DFT results

Q: What does r2SCAN+rVV10 give for monolayer α-In2Se3-type Al2S2Se whose planes run S, Al, Se, Al, S from the bottom (in a form with sixfold metals and the middle anion centred (AbCaB), on its own relaxed lattice) (remark: not checked against measurements)?
A: The energy relative to the polar form is 58.26 meV per 5-atom cell.

Q: What does r2SCAN+rVV10 give for monolayer α-In2Se3-type In2SeTe2 whose planes run Te, In, Se, In, Te from the bottom (in a form with both metals fourfold, on the polar form's lattice) (remark: not checked against measurements)?
A: The energy relative to the polar form is 104.40 meV per 5-atom cell.

Q: What does r2SCAN+rVV10 give for an α-In2Se3-type monolayer of Ga2Te3 (in a form with both metals fourfold, on the polar form's lattice) (remark: not checked against measurements; the gap closes away from the polar form, so it's sensitive to the k-mesh; the polar form is unstable)?
A: The energy relative to the polar form is -110.07 meV per 5-atom cell.